First-principles data

crystal & functional & remark & hole barrier [eV] \\
\hline
Ti$_{3}$Fe on top of a-Al$_{2}$O$_{3}$ & r2SCAN with HSE06 band edges & a learned potential made the glass; doubtful & 4.614 \\